1. Ga<sub>2</sub>Mg<sub>2</sub>O<sub>5</sub> [C2/m, #12]: the Wannier-Mott model (on r²SCAN's masses and permittivity) (remark: by the Wannier-Mott model) theoretical binding energy of the exciton that the optical gap counts 0.30 eV